DFT-r2SCAN run on cubic NaCa4Ta3O12 in No. 229 (remark: doubtful) finished: direction-averaged hole mass mh (harmonic mean) = 2.964 m0